Computed values

We ran r2SCAN meta-GGA on CsRbAgSb in P21/m and found that its mean atomic volume is 40 A^3/atom.